At the hybrid DFT (HSE06) level, substitutional Pd on the N site (Pd_N) in freestanding monolayer h-BN (remark: such sites, shapes and spins missed their lab check) shows a net magnetic moment from spin at q = +1 of 0.0 μB, a d$_{min}$(Pd–B) in charge state +1 of 2.03 Å, a Bader charge on Pd (q = +1) of -0.48 e, a net magnetic moment from spin at q = 0 of 1 μB, a d$_{min}$(Pd–B) in charge state 0 of 2.02 Å and a Bader charge on Pd (q = 0) of -0.81 e.

At the LC-ωPBE-D3(BJ)/SMD//B3LYP-D4 level, the breaking of the Si–Cl bond in SiCl$_{3}$-Cl by aqueous HF$_{2}$⁻ (3 further explicit waters, etchant at 1 mol/L, associative path) (remark: this method missed its lab check; the change with temperature is unreliable) shows a log₁₀(k$_{TST}$/s⁻¹) per bond (80 °C, [etchant] = 1 M) of 4.0.

According to HSE06 ΔSCF on r²SCAN geometries, the H–F complex (H$_\text{i}$–F$_\text{i}$) in monoclinic ZrO$_{2}$ (charge 0, atom: O with 1 H at 0.97 Å, 3 Zr at 2.21 to 2.37 Å, 1 F at 2.27 Å and 2 O at 2.51 to 2.69 Å, 1.0 Å from the defect) (remark: such values missed their lab check) has an O 1s XPS chemical shift vs. the equivalent site in the defect-free crystal of 1.91 eV and an O 1s binding energy minus its site-averaged value in the defect-free lattice of 1.66 eV.

At the scalar-relativistic Hartree-Fock level, an isolated system of one neutral nitrogen atom and one neutral argon atom (lowest electronic state found, head-on collision, by centre-of-mass energy) (remark: not checked against measurements) shows a classical turning point at 1000 eV of 0.3295 Å and a classical turning point at 3000 eV of 0.1981 Å.

According to LC-ωPBE-D3(BJ)/SMD//B3LYP-D4, the cleavage of the Si–Si bond in the Si cluster model Si(SiH$_{3}$)$_{2}$F-SiH$_{3}$ by aqueous OH⁻ (3 further explicit waters, etchant at 1 mol/L, associative path) (remark: this method missed its lab check; in ωB97M-V/SMD it lies below a neighboring minimum, so is no barrier from that side) has a Gibbs free energy difference ΔG at 25 °C of transition state 1 (Si-O formation accompanied by H transfer) with respect to the sum of the isolated reactants of 19.3 kJ mol⁻¹.

According to DD-r²SCAN, Os replacing Si (Os$_\text{Si}$) in beta-Si$_{3}$N$_{4}$ in P6$_{3}$/m, hexagonal (net spin 1 μB at charge -1 and 0 μB at charge -2, in a metastable form at charge -1) (remark: one charge is never the lowest (negative U); the spin is unsure; such values missed their lab check) has a FWHM at 0 K of the luminescence from electron capture by a centre of charge -1 of 0.51 eV and a luminescence band width at 0 K for capture of a hole by the defect with charge -2 of 0.49 eV.

According to DFT (r2SCAN), the Co interstitial (Co$_\text{i}$) in hawleyite (CdS) (remark: a lower state may be missing) has a number of unpaired electrons in the +2 charge state of 3, a number of unpaired electrons in the +1 charge state of 2, an on-site magnetic moment of Co in the +2 charge state, integrated over the PAW sphere of 2.42 μB and an on-site magnetic moment of Co in the +1 charge state, integrated over the PAW sphere of 1.89 μB.

According to r²SCAN+rVV10, the reaction Ga-O + H2 → Ga-H + H-O of one molecule with one Ga-O bond in glassy InGaZnO$_{4}$ (at one 2.13 Å bond picked for a low transition state, with the attacked Ga bonded to 5 O, and the leaving O to 2 Zn, 1 In and 1 Ga at angles of 93°, 121° and 129° to the bond, before the molecule comes) (remark: a learned potential made the glass) has a net charge on the attacked Ga by Bader partitioning of 1.94 e and an atoms-in-molecules (AIM) net charge of the leaving oxygen of -1.26 e.

At the B2GP-PLYP-D3(BJ)//ωB97X-D3(BJ) level, the gas-phase dissociative electron attachment e⁻ + BCl3(PMe3) → BCl2(PMe3) + Cl⁻ (remark: not checked against measurements) shows a thermochemical onset at 0 K of 1.13 eV.

At the ωB97X-D3(BJ) level, gaseous SiH2F2 (name: difluorosilane) shows a silicon–hydrogen distance (centre to ligand) of 1.472 Å, a silicon–fluorine distance (centre to ligand) of 1.591 Å, a F–Si–F interatomic angle of 108 °, a θ$_{min}$(F–Si–H) of 108 °, a largest angle subtended at Si by F and H of 109 ° and a H–Si–H interatomic angle of 115 °.

According to r²SCAN+rVV10, Sb on Ga's site in free-standing monolayer GaS has an equilibrium charge state at midgap of 0.00 e.

At the r²SCAN+rVV10 on rev-vdW-DF2 geometries level, an ordered monolayer of the carboxylic acid C12H24O2 (R-COOH → RCOO* + ½ H2, R = undecyl) on bare (0001)-oriented cobalt surface (4.76 molecules per nm², 1 per cell) (remark: not checked against measurements; uncertain by about 0.2 μB) shows a FM slab spin moment difference, coated minus uncoated of 0.3 μB per molecule.

At the hybrid DFT (HSE06) level, W on Hf's site in monoclinic HfO2 in P21/c (charge -2, spin 1, about C1 symmetry, nucleus: Hf with 7 O at 2.01 to 2.27 Å, 3.19 Å from the atom with the most spin) (remark: this charge is never the stable one) shows a site spin magnetisation (Voronoi-cell integration) of 0.001 electrons and an integrated s spin density inside the atomic PAW sphere of 0.001 electrons.

At the LAK on r²SCAN geometries level, an O atom (bonded to 1 In, 1 Ga and 2 Zn; 2.91 Å from the defect) at an O vacancy (charge +2; the missing O was bonded to 2 In and 2 Zn; nearest metals Zn at 2.1 Å, In at 2.4 Å, In at 2.5 Å, Zn at 2.5 Å and In at 3.2 Å) in non-crystalline In–Ga–Zn oxide with [In]:[Ga]:[Zn] = 3:1:2 (remark: such values missed their lab check; a learned potential made the glass) shows a ¹⁷O quadrupole coupling C_Q (eQV_zz/h) of -2.90 MHz.

At the RPBE//r²SCAN+rVV10 level, the reaction O-H* + O-Ti(OiPr)3* → (O)2Ti(OiPr)2* + iPrOH (later ligand exchange; following O-H* + Ti(OiPr)4 → O-Ti(OiPr)3* + iPrOH; the grafted Ti is bonded to one O and one OH of the surface) on hydroxylated anatase TiO$_{2}$(001), OH_t density = 4.7 nm⁻² (t = terminal) (1.28 nm² cell) (remark: not checked against measurements) shows a reaction energy to the separated products of 0.16 eV, a ΔE$_{rxn}$ (separated products, best site found) of -0.58 eV, a reaction energy with products still adsorbed of -0.04 eV and a product desorption energy of 0.20 eV.

According to transition-state theory on HSE06-D3(BJ)//r²SCAN+rVV10, the reaction O-H* + AlMe3 → O-AlMe2* + CH4 (AlMe3 = trimethylaluminium) at a full inhibitor layer of aniline (bound by aniline + OH* → C6H6N* + H2O; 4.5 per nm²), less one molecule per cell, on a-Al$_{2}$O$_{3}$ slab with 7.2 surface OH per nm² (1.11 nm² cell, gas at 10 Pa) (remark: not checked against measurements; one patch of a glass that a learned potential made; the slab has a lower form; with estimated vibrations) has a log10 of the net rate per site in s⁻¹ at 150 °C, ignoring competing reactions of -4.0, a log10 of the net rate per site in s⁻¹ at 250 °C, ignoring competing reactions of -3.7 and a log10 of the net rate per site in s⁻¹ at 350 °C, ignoring competing reactions of -3.5.

According to PBEsol on HSE06 geometries, the Pt–B complex (Pt$_\text{Si}$–B$_\text{Si}$) in diamond cubic Si (charge 0, spin 1/2, about C3v symmetry, nucleus: B with 3 Si at 2.06 to 2.07 Å and 1 Pt at 2.16 Å, part of the defect and with the most spin) has a ¹¹B isotropic HFCC of 11.9 MHz, an axial part b of the boron-11 hyperfine tensor (where A∥ = a + 2b) of 11.0 MHz, a C$_{Q}$(¹¹B) of 0.06 MHz and a site spin magnetisation (Voronoi-cell integration) of 0.184 electrons.

At the rev-vdW-DF2 level, the reaction HCO* → CO* + H* on Pt(111) (remark: not checked against measurements) shows an energy of reaction with all species adsorbed separately of -1.01 eV.

According to RPBE//rev-vdW-DF2, CH$_{3}$CHCH$_{2}$(ads) → CH$_{3}$CHCH(ads) + H(ads) on Al-terminated Al$_{3}$Ti(110) (remark: not checked against measurements) has an energy of reaction with all species adsorbed separately of 0.19 eV.

According to B2GP-PLYP-D3(BJ)//ωB97X-D3(BJ), the electron-induced loss of a singly charged fluorine cation from gas-phase CF$_{3}$SF$_{5}$ leaving neutral SF$_{5}$CF$_{2}$ and 2 free electrons (parent molecule: trifluoromethylsulfur pentafluoride) (remark: not checked against measurements) has a thermochemical onset at 0 K of 22.49 eV.

At the r²SCAN+rVV10 level, Y,Nb-codoped polar orthorhombic ZrO$_{2}$ (Pca2₁) with 6.25% Y and 6.25% Nb on the cation sites ((001) film at -2% biaxial strain, one quasi-random Zr28Y2Nb2O64 cell, lowest unconstrained path found for polarization reversal in 32 formula units) (remark: not checked against measurements; the path passes a structure below both polar states) shows a polarization switching barrier of 27.7 meV per formula unit.

At the DFT (r2SCAN) level, the O–Si complex (O$_\text{i}$–Si$_\text{C}$) in 4H-SiC (4H polytype, charge +2, C1 symmetry, local vibrational mode: the 5th highest of 5, shared by the defect's O and Si, in a phonon gap) (remark: its lab check passed, but had no case like this) shows a Δω$_{harm}$ (²⁸Si→³⁰Si at defect Si) of -3.8 cm⁻¹ and an isotope shift of the harmonic wavenumber (³⁰Si in place of ²⁸Si at a Si 2.19 Å from the defect's Si) of -1.5 cm-1.

At the r²SCAN + SOC + a Boltzmann size-effect model level, LiRuGa2 in Fm-3m (averaged over orientations, single crystal with fully diffuse surfaces) (remark: not checked against measurements; its bulk resistivity comes from a calculation that missed its lab check) shows an electrical resistivity as a 5 nm thin film at 295 K of 32.4 μΩ cm, an electrical resistivity as a 10 nm thin film at 295 K of 27.9 μΩ cm, an electrical resistivity as a 20 nm thin film at 295 K of 25.7 μΩ cm and an electrical resistivity as a 50 nm thin film at 295 K of 24.5 μΩ cm.

At the r²SCAN with HSE06 band edges level, the B interstitial (B$_\text{i}$) in B4 ZnO (in the growth that favours it most, with chemical potentials relative to the elements of -1.73 eV for B) (remark: a lower state may be missing; an unsure finite-size correction; not checked against measurements) shows an E$_{f}$(q = +3, E$_{F}$ = E$_{VBM}$) of -3.19 eV and a midgap formation energy of 0.62 eV.

At the scalar-relativistic r²SCAN level, an isolated system of one neutral iron atom and one neutral indium atom (lowest electronic state found) shows an energy of the HOMO with the atoms 0.7 Å apart of -4.85 eV, an energy of the HOMO with the atoms 0.8 Å apart of -4.83 eV, an energy of the HOMO with the atoms 0.9 Å apart of -4.84 eV, an energy of the HOMO with the atoms 1 Å apart of -5.29 eV, an energy of the HOMO with the atoms 1.1 Å apart of -5.48 eV and an energy of the HOMO with the atoms 1.2 Å apart of -4.56 eV.

According to r²SCAN with semicore states, an O atom (bonded to 3 In and 1 Zn at 2.10 to 2.17 Å) in non-crystalline In–Ga–Zn oxide with [In]:[Ga]:[Zn] = 4:2:3 (defect-free, quenched sample 3) (remark: such values missed their lab check; a learned potential made the glass) has a ¹⁷O quadrupole coupling C_Q (eQV_zz/h) of 2.73 MHz.

According to hybrid DFT (HSE06), the H–H complex (H$_\text{i}$–H$_\text{i}$) in orthorhombic Si$_{2}$N$_{2}$O in Cmc2$_{1}$, orthorhombic (charge +1, spin 1/2, about C1 symmetry, nucleus: N with 1 H at 1.06 Å and 3 Si at 1.82 to 1.84 Å, 2.55 Å from the atom with the most spin) (remark: this charge is never the stable one) has a smallest-magnitude principal value of the ¹⁴N hyperfine tensor of 7.95 MHz, a principal component of A(¹⁴N) with the second-largest magnitude of 7.97 MHz, a largest-magnitude principal value of the ¹⁴N hyperfine tensor of 18.4 MHz and a part of the ¹⁴N hyperfine constant a$_{iso}$ due to core-electron spin polarization of -3.19 MHz.

At the r²SCAN+rVV10 level, the reaction MoO2Cl2 → MoO2Cl* + Cl* at a full inhibitor layer of butylamine (bound by BuNH2 → C4H10N* + ½ H2; 5.6 per nm²) on bare TiN(100) (1.78 nm² cell) (remark: not checked against measurements; from a constrained structure, not a true saddle; the inhibitors move aside, over an unknown barrier; the top may be a constrained point on the way into the layer) shows a transition-state energy relative to the separated reactants of -0.45 eV and a ΔE‡ shift of the TS level by the inhibitor (inhibited − uninhibited, best site on each) of 3.51 eV.

According to r²SCAN+rVV10, the reaction O-H* + MoCl5 → O-MoCl4* + HCl at a full inhibitor layer of methanesulfonic acid (bound by MeSO3H + OH* → CH3SO3* + H2O; 3.4 per nm²) on amorphous SiO2 with 4.1 OH per nm² (1.45 nm² cell) (remark: not checked against measurements; one patch of a glass that a learned potential made; the slab has a lower form) has a ΔE$_{r}$ for forming the adsorbed products from the non-interacting reactants of 1.61 eV and an overall reaction energy, separated reactants to separated products of 1.13 eV.

According to r²SCAN+rVV10, a free-standing (100) slab of monoclinic (P21/c) Hf$_{0.5}$Zr$_{0.5}$O$_{2}$ with 6 cation layers (Hf and Zr in alternate planes, with 1 NH3 taken up on each face per 27 Å² cell) (remark: not checked against measurements) has an average bond length in cation layer 1 from the surface (averaged over both surfaces) of 2.112 Å, an average bond length in cation layer 2 from the surface (averaged over both surfaces) of 2.132 Å and an average bond length in cation layer 3 from the surface (averaged over both surfaces) of 2.135 Å.

At the DFT (r2SCAN) level, an O atom (bonded to 2 In and 2 Zn; 2.79 Å from the defect) at interstitial H (charge -1; as H on metal; nearest metals Zn at 1.6 Å, Zn at 1.7 Å, In at 3.0 Å, Zn at 3.3 Å and In at 3.4 Å) in amorphous indium zinc oxide with an atomic In:Zn ratio of 2:1 (remark: such values missed their lab check; a learned potential made the glass; usually not the lowest form at this charge) shows a ¹⁷O quadrupole coupling C_Q (eQV_zz/h) of -0.57 MHz and an EFG asymmetry parameter η of 0.87.

According to r²SCAN+rVV10, one HF molecule in organosilicate glass (SiCOH) with 25% of the bridging O atoms replaced by CH$_{2}$ (Si$_{32}$C$_{16}$O$_{48}$H$_{32}$ supercell) (at one cell's bottleneck, in a ring of 9 Si, 1 C and 8 O atoms, centred 2.17 Å from the nearest atom of the undisturbed glass, closest contact H to O 1.57 Å, at the transition state) (remark: the glass is a bond-switching model) has a highest harmonic vibrational wavenumber of the guest in the rigid glass of 3380 cm⁻¹, a 2nd highest harmonic frequency from the guest-only partial Hessian of 910 cm⁻¹, a 3rd highest guest harmonic frequency in the frozen-host approximation of 680 cm⁻¹, a 4th highest guest harmonic frequency in the frozen-host approximation of 310 cm⁻¹ and a 5th highest guest harmonic frequency in the frozen-host approximation of 210 cm⁻¹.